DFT results

[DFT-r2SCAN] CdTe, tellurium-on-cadmium antisite, charge 0, atom: Te with 3 Cd at 2.76 Å, 2.8 Å from the defect: QTAIM atomic charge of Te in the ground state = -0.55 e, defect-induced change in the Bader charge on tellurium = 0.05 e
[ωB97X-D3(BJ)] gas-phase ligand exchange Mo((CH3)3CN)2Cl2 + SiH3N(CH3)2 → Mo((CH3)3CN)2(N(CH3)2)Cl + SiH3Cl: molar activation entropy from infinitely separated reactants along the singlet reaction path at 1 bar and 298 K = -197.6 J/(mol K), change in zero-point energy on going from the free reactants to the singlet transition state = 3.3 kJ mol⁻¹